DFT results

Crystal & Symmetry & Functional & Incompressibility [GPa] \\
\hline
CdIn2GeSb4 & I-42m & PET-OMat-S+D3(BJ) (machine-learned potential) & 43 \\
Sc$_3$Te$_2$S$_2$ & No. 12 & PET-OMat-S (machine-learned potential) & 55 \\
CaYAgSSe$_2$ & No. 63 & PET-MAD-S 1.6+D3(BJ) (machine-learned potential) & 55 \\
TaTiMn4 & F-43m & PET-OMat-S (machine-learned potential) & 187 \\